Simulation summary

We ran r2SCAN on hexagonal WC (space group No. 187) (WC structure, sheared on the (0001) plane in the [1-100] direction with 8 GPa superimposed hydrostatic pressure, other stresses relaxed, stress and strain measured from the pressurized state) and found that its lowest Christoffel eigenvalue ρv² over all propagation directions at 14% shear strain is 82.6 GPa.
When a V_O–2H complex near the HfO2/Ge(001) interface (interface 1 (upper Ge(001) against HfO2) + 0.4 Å into a-HfO2) is calculated with HSE06 (remark: one site in one model; shallow levels aren't counted; the passivant doesn't stay bonded at the defect; includes a wider rearrangement of the stack), the stable charge state at the Ge VBM is 2 e and the charge state of lowest formation energy at the Ge conduction band minimum is 0.00 e.
We ran r²SCAN molecular dynamics on a struck Al lattice atom in cubic AlSb (space group No. 216) (one simulation of a primary knock-on atom with 4 bonds to antimony, 0 K cell of 144 atoms, launched with 24.8 eV roughly 3° off [-1-1-1] and 68° from head-on toward a bonded neighbor, launch line passing 2.3 Å from the antimony atom 4.6 Å ahead) and found that its primary knock-on atom (PKA) kinetic energy Ek at a simulation time of 3.39 fs is 24.26 eV, its primary knock-on atom (PKA) kinetic energy Ek at a simulation time of 5.1 fs is 23.83 eV, its primary knock-on atom (PKA) kinetic energy Ek at a simulation time of 7.7 fs is 23.23 eV, its primary knock-on atom (PKA) kinetic energy Ek at a simulation time of 11.21 fs is 22.60 eV, its primary knock-on atom (PKA) kinetic energy Ek at a simulation time of 16.56 fs is 21.71 eV and its primary knock-on atom (PKA) kinetic energy Ek at a simulation time of 23.91 fs is 19.88 eV.
When an O atom (bonded to 4 In; 3.68 Å from the defect) at interstitial H (charge +1; as a hydroxyl; nearest metals In at 2.8 Å, Zn at 2.8 Å, In at 2.9 Å, Ga at 3.4 Å and In at 3.7 Å) in amorphous In-Ga-Zn-O (In:Ga:Zn = 10:1:1) is calculated with LAK on r²SCAN geometries (remark: such values missed their lab check; a learned potential made the glass; includes a lasting rearrangement of the glass), the ¹⁷O quadrupole coupling C_Q (eQV_zz/h) is -2.29 MHz.